Calculated properties

formula, case, functional, remark, result
H at an interstitial site in amorphous In-Zn oxide (In:Zn = 1:3 at. ratio), "153-atom cell, configuration 7", r2SCAN + transition-state theory, a learned potential made the glass; not checked against measurements, proton/deuteron diffusivity ratio (100 °C) 1.2; proton/deuteron diffusivity ratio (200 °C) 1.2
H at an interstitial site in amorphous In-W oxide (In:W = 5:1 at. ratio), "165-atom cell, configuration 2", r2SCAN + transition-state theory, a learned potential made the glass; not checked against measurements, proton/deuteron diffusivity ratio (100 °C) 2.6; proton/deuteron diffusivity ratio (200 °C) 2.0; proton/deuteron diffusivity ratio (300 °C) 1.8; proton/deuteron diffusivity ratio (400 °C) 1.6
H_i in low-density a-InGaZnO4 (ρ = 5.53 g/cm³), "168-atom cell, configuration 4", r2SCAN + transition-state theory, a learned potential made the glass; not checked against measurements, proton/deuteron diffusivity ratio (100 °C) 1.2; proton/deuteron diffusivity ratio (200 °C) 1.4
interstitial H in amorphous In2O3 (in cells of 150 atoms), 150-atom sample no. 6, r2SCAN + transition-state theory, a learned potential made the glass; not checked against measurements, proton/deuteron diffusivity ratio (100 °C) 2.2; proton/deuteron diffusivity ratio (200 °C) 1.9; proton/deuteron diffusivity ratio (300 °C) 1.8; proton/deuteron diffusivity ratio (400 °C) 1.7